Computed values

compound & space group & method & result \\
\hline
W5RuIr4 & P4/mmm & DFT-r2SCAN & states at the Fermi level per eV per atom of its element (W 5d) 0.53; states at the Fermi level per eV per atom of its element (Ru 4d) 0.77; states at the Fermi level per eV per atom of its element (Ir 5d) 0.29 \\
Co3Ir & Pmmn & DFT-r2SCAN & states at the Fermi level per eV per atom of its element (Co 3d) 0.75; states at the Fermi level per eV per atom of its element (Ir 5d) 0.43 \\
Ba2Ir2As2N & P-1 & DFT-r2SCAN & states at the Fermi level per eV per atom of its element (Ba 5d) 0.26; states at the Fermi level per eV per atom of its element (Ir 5d) 0.60; states at the Fermi level per eV per atom of its element (As 4s) 0.020; states at the Fermi level per eV per atom of its element (As 4p) 0.34; states at the Fermi level per eV per atom of its element (N 2p) 0.33 \\
Sc8Ru2Sn & Imm2 & DFT-r2SCAN & states at the Fermi level per eV per atom of its element (Sc 3d) 0.55; states at the Fermi level per eV per atom of its element (Ru 4d) 0.16; states at the Fermi level per eV per atom of its element (Sn 5s) 0.015; states at the Fermi level per eV per atom of its element (Sn 5p) 0.11 \\
L12 LiAu3 & - & DFT-r2SCAN & states at the Fermi level per eV per atom of its element (Au 5d) 0.11 \\
Mg2GaAl & C2/m & DFT-r2SCAN & states at the Fermi level per eV per atom of its element (Ga 4s) 0.075; states at the Fermi level per eV per atom of its element (Ga 4p) 0.45; states at the Fermi level per eV per atom of its element (Al 3p) 0.39 \\
Zr20Sn13 & P2/m & DFT-r2SCAN & states at the Fermi level per eV per atom of its element (Zr 4d) 0.77; states at the Fermi level per eV per atom of its element (Sn 5s) 0.005; states at the Fermi level per eV per atom of its element (Sn 5p) 0.090 \\
Na3YF7 & Cm & DFT-r2SCAN & states at the Fermi level per eV per atom of its element (Y 4d) 0.003; states at the Fermi level per eV per atom of its element (F 2p) 0.10 \\
Sr2Pt5Si3 & Ibam & DFT-r2SCAN & states at the Fermi level per eV per atom of its element (Sr 4d) 0.29; states at the Fermi level per eV per atom of its element (Pt 5d) 0.24; states at the Fermi level per eV per atom of its element (Si 3p) 0.37 \\
Ti5FeCo6 & Immm & DFT-r2SCAN & states at the Fermi level per eV per atom of its element (Ti 3d) 0.70; states at the Fermi level per eV per atom of its element (Fe 3d) 0.30; states at the Fermi level per eV per atom of its element (Co 3d) 0.18 \\
Pd2PtCu & Cmcm & DFT-r2SCAN & states at the Fermi level per eV per atom of its element (Pd 4d) 1.26; states at the Fermi level per eV per atom of its element (Pt 5d) 1.70; states at the Fermi level per eV per atom of its element (Cu 3d) 0.42 \\
Pd14CuIn & Amm2 & DFT-r2SCAN & states at the Fermi level per eV per atom of its element (Pd 4d) 1.13; states at the Fermi level per eV per atom of its element (Cu 3d) 0.15; states at the Fermi level per eV per atom of its element (In 5s) 0.098; states at the Fermi level per eV per atom of its element (In 5p) 0.19 \\